Within the RPA on a reaction (on r2SCAN's orbitals), CaMg4Te5 (I4/mmm) (reaction: release_Te) is found to have an energy to give off solid Te by the RPA of 2.05 eV per Te atom.